Simulation summary

vdW-DF-cx run on CaTlI3 in P21/m, sheet, 1 layer finished: valence band maximum below the vacuum level = 5.8 eV
r2SCAN run on rhombohedral Ta4Mo3 in R-3m, No. 166, neutral antisite Ta on the Mo sublattice (next to 1 Mo and 7 Ta), 28-atom cell finished: near-Fermi-level density of states (DOS, window half-width ≈ 0.4 eV) = 0.798 states/eV per atom